First-principles data

amorphous InGaZnO₄ generated with a cooling rate of 270 K/ps, interstitial H (charge 0; as H on metal; nearest metals Zn at 1.7 Å, In at 2.1 Å, Ga at 2.7 Å, Zn at 2.8 Å and Ga at 3.0 Å) / LAK on r2SCAN geometries (remark: not checked against measurements; a learned potential made the glass; the structure isn't a minimum in HSE06; this form is never the stable one in HSE06) / standard deviation of the full EPR spectrum due to In, Ga and H hyperfine splittings: 25.6 mT / standard deviation σ of the entire In, Ga and H hyperfine pattern in ESR after removing the nucleus with the largest contribution: 13.4 mT / normalized participation ratio of the spin density (~170-atom cell): 0.051
gaseous Ru(C4H6), name: (butadiene)ruthenium / B2GP-PLYP-D3(BJ)//ωB97X-D3(BJ) / electronic energy difference (triplet minus singlet): 0.55 eV
bare Cu(111) substrate, ordered monolayer of the carboxylic acid C7H6O2 (R-COOH → RCOO* + ½ H2, R = phenyl) / rev-vdW-DF2 (remark: not checked against measurements; a small difference, which magnifies errors) / incremental reaction energy per added molecule (3.64 → 4.55 nm⁻², negative if exothermic): -1.5 eV / incremental reaction energy per added molecule (4.55 → 5.21 nm⁻², negative if exothermic): 0.2 eV
second intermediate in the aqueous cleavage of the Si-N bond of Si(OPO(OH)2)(OH)2-NHSiH3 (a cluster model of nitride in phosphoric acid) by HF2⁻, 3 further explicit waters, etchant at 1 mol/L, associative path; at this point: adduct / ωB97M-V/SMD//B3LYP-D4 / Wiberg bond order between the central Si and the leaving N: 0.43 / IAO atomic charge at the Si centre: 1.90 e / IAO charge on the leaving N: -0.96 e / Si-F Wiberg bond order (new bond): 0.52